Computed values

[HSE06 on r²SCAN geometries] am-InGaZnO4, O atom (bonded to 2 In and 1 Ga; 2.94 Å from the defect) at an O vacancy (charge 0; the missing O was bonded to 1 In and 3 Zn; nearest metals Zn at 1.6 Å, Zn at 1.8 Å, In at 1.9 Å, Zn at 2.5 Å and Ga at 3.3 Å) (remark: such values missed their lab check; a learned potential made the glass): ¹⁷O C_Q = 5.07 MHz
[r²SCAN with semicore states] amorphous 4:2:3 indium-gallium-zinc oxide, O atom (bonded to 1 In, 1 Ga and 1 Zn at 1.82 to 2.15 Å), pristine, quenched model 6 (remark: such values missed their lab check; a learned potential made the glass): ¹⁷O C_Q = 5.24 MHz
[r²SCAN] amorphous 5:1:3 indium-gallium-zinc oxide, O atom (bonded to 2 In and 2 Zn at 1.97 to 2.19 Å), pristine, quenched model 3 (remark: such values missed their lab check; a learned potential made the glass): ¹⁷O C_Q = 1.46 MHz, η (EFG) = 0.32
[r²SCAN] amorphous 1:1:2 indium-gallium-zinc oxide, O atom (bonded to 1 In and 3 Zn; 3.73 Å from the defect) at an O vacancy (charge 0; the missing O was bonded to 1 In, 1 Ga and 2 Zn; nearest metals Ga at 1.7 Å, Zn at 1.7 Å, In at 1.8 Å, Zn at 2.3 Å and In at 3.4 Å) (remark: such values missed their lab check; a learned potential made the glass): ¹⁷O C_Q = -2.78 MHz, η (EFG) = 0.76
[LAK on r²SCAN geometries] amorphous In-Ga-Zn oxide (In:Ga:Zn = 3:1:1), O atom (bonded to 2 In and 1 Zn; to 2 In and 2 Zn without the defect; 3.21 Å from the defect) at interstitial H (charge -1; as a hydroxyl; nearest metals In at 2.5 Å, Zn at 2.7 Å, In at 2.7 Å, In at 2.8 Å and Zn at 3.1 Å) (remark: such values missed their lab check; a learned potential made the glass; it may ionize in a larger cell; metals trap two of the electrons, and in HSE06 such forms are almost never as stable as charge +1): ¹⁷O C_Q = 3.21 MHz
[r²SCAN] amorphous 2:1:1 indium-gallium-zinc oxide, O atom (bonded to 2 In and 2 Zn; 2.87 Å from the defect) at an O vacancy holding two H (charge 0; as two H on metals; the missing O was bonded to 2 In and 2 Zn; nearest metals Zn at 2.0 Å, In at 2.1 Å, In at 2.2 Å, Zn at 2.5 Å and Zn at 3.4 Å) (remark: such values missed their lab check; a learned potential made the glass): ¹⁷O C_Q = -1.76 MHz, η (EFG) = 0.89
[LAK on r²SCAN geometries] amorphous 5:1:6 indium-gallium-zinc oxide, O atom (bonded to 1 In, 1 Ga and 1 Zn at 1.81 to 2.19 Å), pristine, quenched model 1 (remark: such values missed their lab check; a learned potential made the glass): ¹⁷O C_Q = 4.48 MHz
[LAK on r²SCAN geometries] amorphous 3:1:2 indium-gallium-zinc oxide, O atom (bonded to 1 In and 2 Zn; 2.60 Å from the defect) at an O vacancy (charge +2; the missing O was bonded to 2 In and 2 Zn; nearest metals Zn at 1.9 Å, In at 2.2 Å, In at 2.3 Å, Zn at 2.5 Å and In at 3.6 Å) (remark: such values missed their lab check; a learned potential made the glass): ¹⁷O C_Q = 2.51 MHz
[LAK on r²SCAN geometries] amorphous In-Ga mixed oxide with a molar In-to-Ga ratio of 3:1, O atom (bonded to 2 In and 1 Ga; 2.76 Å from the defect) at interstitial H (charge -1; as H on metal; nearest metals In at 1.8 Å, In at 2.1 Å, In at 3.1 Å, In at 3.5 Å and In at 3.7 Å) (remark: such values missed their lab check; a learned potential made the glass; usually not the lowest form at this charge): ¹⁷O C_Q = 5.03 MHz
[HSE06 on r²SCAN geometries] am-Ga2O3, O atom (bonded to 3 Ga; 3.11 Å from the defect) at interstitial H (charge +1; as a hydroxyl; nearest metals Ga at 2.4 Å, Ga at 2.5 Å, Ga at 2.6 Å, Ga at 2.6 Å and Ga at 2.7 Å) (remark: such values missed their lab check; a learned potential made the glass): ¹⁷O C_Q = 7.06 MHz
[r²SCAN] amorphous In-Ga mixed oxide with a molar In-to-Ga ratio of 1:2, O atom (bonded to 1 In and 2 Ga; 3.29 Å from the defect) at interstitial H (charge -1; as H on metal; nearest metals Ga at 1.5 Å, In at 3.0 Å, In at 3.0 Å, Ga at 3.1 Å and Ga at 3.2 Å) (remark: such values missed their lab check; a learned potential made the glass; usually not the lowest form at this charge): ¹⁷O C_Q = 5.99 MHz, η (EFG) = 0.21
[LAK on r²SCAN geometries] amorphous In-Ga mixed oxide with a molar In-to-Ga ratio of 2:1, O atom (bonded to 2 In and 1 Ga; 2.92 Å from the defect) at an O vacancy holding one H (charge +1; as H on metal; the missing O was bonded to 2 In and 1 Ga; nearest metals In at 1.9 Å, In at 2.1 Å, Ga at 2.6 Å, Ga at 3.1 Å and Ga at 3.3 Å) (remark: such values missed their lab check; a learned potential made the glass): ¹⁷O C_Q = 4.96 MHz